Simulation summary

K2HfO3 (Cmcm) by DFT (r2SCAN) (remark: without LO-TO splitting) => highest Γ-point phonon frequency 745 cm⁻¹
wurtzite-kesterite copper zinc silicon selenide by r²SCAN+rVV10 => static dielectric constant ε_0 9.9
CsDy2Cu3S5 (Cmc21) by DFT (r2SCAN) => ρ 5.71 g/cm3
Cd2AlSbSe2 (Pmn21) by hybrid DFT (HSE06) => cell volume per atom 29.0 A^3/atom